One impact of a neutral 25 eV Ar atom on β-Si3N4(0001) with 6.0 F and 6.0 NH per nm² (incident along the normal, aimed at a point 0.1 Å from the highest Si atom, on a line that passes 0.93 Å from F 1.1 Å above the top and 0.10 Å from Si 0.1 Å below the top, slab at 0 K, depths below the host's highest atom, negative above it) was studied in r2SCAN molecular dynamics (remark: one trajectory, not a mean), where its distance between the projectile and the closest atom at time 1.2 fs equals 3.22 Å, its distance between the projectile and the closest atom at time 7.1 fs equals 2.61 Å, its distance between the projectile and the closest atom at time 13.1 fs equals 2.04 Å, its distance between the projectile and the closest atom at time 19.5 fs equals 1.68 Å, its distance between the projectile and the closest atom at time 21 fs equals 1.68 Å and its distance between the projectile and the closest atom at time 28.2 fs equals 1.94 Å.
One impact of a neutral 25 eV Xe atom on hydrogen-terminated silicon (100) in the 2×1 reconstruction (one H at each end of every dimer) (incident along the normal, on a line that passes 1.92 Å from Si 1.2 Å below the top and 0.14 Å from Si 2.5 Å below the top, slab at 0 K, depths below the host's highest atom, negative above it) was studied in r2SCAN molecular dynamics (remark: one trajectory, not a mean), where its distance between the projectile and the closest atom at time 1.3 fs equals 3.38 Å, its distance between the projectile and the closest atom at time 11.6 fs equals 3.07 Å, its distance between the projectile and the closest atom at time 22.3 fs equals 2.90 Å, its distance between the projectile and the closest atom at time 33.1 fs equals 2.92 Å, its distance between the projectile and the closest atom at time 44.1 fs equals 2.83 Å and its distance between the projectile and the closest atom at time 55.1 fs equals 2.48 Å.
Within r2SCAN molecular dynamics, one impact of a neutral 25 eV Br atom on clean m-HfO2(-111) (incident along the normal, aimed at a point 0.1 Å from the highest Hf atom, on a line that passes 1.69 Å from O at the top and 0.10 Å from Hf 0.9 Å below the top, slab at 0 K, depths below the host's highest atom, negative above it) (remark: one trajectory, not a mean) is found to have a distance between the projectile and the closest atom at time 53.3 fs of 2.18 Å, a distance between the projectile and the closest atom at time 72.8 fs of 2.54 Å, a distance between the projectile and the closest atom at time 92.2 fs of 3.03 Å, a distance between the projectile and the closest atom at time 113.1 fs of 3.29 Å and a distance between the projectile and the closest atom at time 134.4 fs of 3.72 Å.
Within r2SCAN molecular dynamics, one impact of a neutral 50 eV Ar atom on SiO2 in the α-cristobalite phase with 4.9 F atoms per nm² on its (101) facet (incident along the normal, on a line that passes 0.67 Å from F 0.9 Å above the top and 1.21 Å from Si 0.6 Å below the top, slab at 0 K, depths below the host's highest atom, negative above it) (remark: one trajectory, not a mean) is found to have a distance between the projectile and the closest atom at time 26.6 fs of 2.27 Å, a distance between the projectile and the closest atom at time 33.4 fs of 2.09 Å, a distance between the projectile and the closest atom at time 66.1 fs of 2.29 Å, a distance between the projectile and the closest atom at time 112.8 fs of 2.25 Å, a distance between the projectile and the closest atom at time 132.6 fs of 2.77 Å and a distance between the projectile and the closest atom at time 169.2 fs of 3.65 Å.
One impact of a neutral 50 eV Ar atom on free monolayer of h-BN (incident at 75° from the normal, on a line that passes 1.94 Å from N at the top and 1.56 Å from B at the top, slab at 0 K, depths below the host's highest atom, negative above it) was studied in r2SCAN molecular dynamics (remark: one trajectory, not a mean), where its distance between the projectile and the closest atom at time 25.9 fs equals 2.72 Å, its distance between the projectile and the closest atom at time 30.1 fs equals 2.59 Å, its distance between the projectile and the closest atom at time 51.5 fs equals 2.18 Å, its distance between the projectile and the closest atom at time 69.1 fs equals 2.39 Å, its distance between the projectile and the closest atom at time 95.5 fs equals 3.11 Å and its distance between the projectile and the closest atom at time 117.4 fs equals 3.88 Å.